Computed values

Al incorporated on the Si sublattice (next to 4 Si) in ordered Sn0.25Si0.75 (R3m) (1 out of 21) was studied in DFT (LDA) (remark: doubtful: it includes the strain energy of another functional's geometry), where its energy of substitution equals 0.21 eV. A two-dimensional structure of orthorhombic PdS2 (1L nanosheet) was studied in DFT (LDA), where its VBM depth below vacuum equals 5.78 eV. PtHfS2Se2 (Pm) was studied in HSE06@PBE, where its calculated minimum direct band gap equals 1.409 eV. Within HSE06@PBE, the (100) surface of CdHgZnTe3 (Imm2) (6.7 Å film) is found to have a calculated electronic band gap of 1.83 eV. Within DFT-r2SCAN, Ga4P3N (P-43m) (remark: doubtful: it includes the strain energy of another functional's geometry) is found to have an energy relative to the composition-weighted average of GaP and GaN in their F-43m forms of 165.5 meV per atom. Within rev-vdW-DF2, ordered Sn0.5Ge0.5Bi2Te4 (C2/m) is found to have a lattice constant a of 27.80 Å, a cell parameter along the b axis of 4.401 Å, a lattice constant c of 7.643 Å, a volumetric mass density of 7.305 g cm⁻³, a mean distance to the closest neighbouring atom of 3.068 Å and an angle between the a and c axes of the conventional cell of 95.41 °. PbSnSi2Ge4 (Cm) was studied in RPBE, where its calculated electronic band gap equals 0.00 eV. A neutral vacant Sn site (site 2 of 2) in Sn2Si4C5Ge (Pm) (24-site supercell, all Δμ = 0 relative to the elemental phases) was studied in DFT-PBE, where its ΔEf equals 3.36 eV. ordered Ba1.5Sr0.5ZrO4 (Amm2) was studied in rigid-ion Morse (force field), where its mean atomic volume equals 16.8 Å3/atom. ordered Mg0.8Zn0.1Cd0.1O (R-3m) was studied in DFT-PBE, where its ΔEf equals -2.39 eV atom⁻¹. Within DFT-PBE, the (100) surface of TiTaSi2 (Immm) (8.9 Å film) is found to have a surface formation energy of 2.00 J/m². The (100) surface of SnBi (I-4m2) (12.4 Å film) was studied in DFT-PBEsol, where its surface formation energy equals 0.32 J/m². A two-dimensional structure of CdCl2-type CoCl2 (3L) was studied in HSE03, where its VBM depth below vacuum equals 8.10 eV. Within PET-OMat-S (machine-learned potential), the (1 0 0) surface of SnSb (I-4m2) (6.1 Å thick film) is found to have a surface formation energy of 0.19 J/m². Within DFT-PBEsol, the (11-20) surface of TaCr3CN3 (P3m1) (6.9 Å thick film) (remark: doubtful) is found to have a density of states within about 0.2 eV of the Fermi energy of 0.707 states/eV per atom. A neutral Li vacancy in LiC (Immm) (32-atom cell) was studied in DFT-r2SCAN, where its net spin magnetisation per cell equals 0.999 μ_B and its largest local magnetic moment (spin contribution) equals 0.088 μ_B. Within HSE06@PBE, the (010) surface of monoclinic ZrO2 (P21/c) (7.9 Å film) is found to have a VBM depth below vacuum of 4.93 eV. ordered Mg0.125Cd0.5Zn0.375O (Pm) was studied in DFT-r2SCAN, where its ΔEf equals -1.57 eV atom⁻¹. Within PBE0, TiAu2MgGe2 (R3m) is found to have a calculated width of the largest electronic gap close to EF of 1.123 eV and a calculated E_gap (HOMO-LUMO) of 1.123 eV. Within PET-OMat-S (machine-learned potential), Be2CdZnTe2Se2 (Cm) is found to have a mean atomic volume of 24.4 Å3/atom. GaScBa2O4F2 (I4/mmm) was studied in DFT-PBEsol (remark: doubtful), where its reciprocal of the direction-averaged inverse hole effective mass equals 1.034 m₀. The (1 0 0) surface of ordered W0.8Mo0.2 (C2/m) (6.4 Å thick film) was studied in r2SCAN+rVV10, where its workfunction equals 4.52 eV. The (1 0 0) surface of Si3GeSn2 (Imm2) (6.2 Å slab, dangling bonds saturated with H) was studied in DFT-PBEsol, where its electron affinity equals 3.61 eV. Within DFT-r2SCAN, a (110)-cut slab of CdSe (roughly 9 Å in thickness, outermost Se sites occupied by Te) is found to have a VBM depth below vacuum of 5.54 eV. Within DFT-PBEsol, a neutral vacant Y site in TiYGe (P4/nmm) (24-site supercell, all Δμ = 0 relative to the elemental phases) is found to have a ΔEf of 3.65 eV. A two-dimensional structure of ordered Bi2S1.5Se1.5 (Pm) (2L) was studied in DFT (LDA) (remark: doubtful), where its electron affinity equals 4.66 eV. Within optB88-vdW, the (11-20) surface of ordered Ga0.5Al0.5P (P3m1) (5.8 Å thick film) is found to have a VBM depth below vacuum of 5.78 eV. Within DFT-r2SCAN, Zn substituting for Mg in Au2Mg (I4/mmm) (20% Zn) is found to have a density of states within about 0.4 eV of the Fermi energy of 0.273 states/eV per atom. Within PBE+D3(BJ), a sheet of AlTaTe4 (P2/m) (1 layer) is found to have a workfunction of 4.88 eV. Within PBE+D3, a two-dimensional structure of ordered InSe0.5S0.5 (remark: doubtful) is found to have a VBM depth below vacuum of 6.28 eV. Within DFT-PBE, the (11-20) surface of ordered LiTa0.5Nb0.5O3 (R-3) (5.2 Å thick film) is found to have a slab thickness d between the centres of the outermost atoms of 4.782 Å. The (1 0 0) surface of ordered GaP0.5As0.5 (Pmn2_1) (5.9 Å thick film) was studied in DFT-r2SCAN, where its electron affinity equals 4.90 eV.